Crystal, System, Method, Interatomic distance from H to each of its 2 nearest In among the neighbours of H and of its original site [angstrom], Interatomic distance between H and the 3rd through 4th nearest of the indium atoms neighboring it or its unrelaxed position [angstrom]
As1 In1, "H substituting for As, neutral charge state, relaxed off-site H, interstitial-vacancy-like configuration", r²SCAN, 2.03, 3.36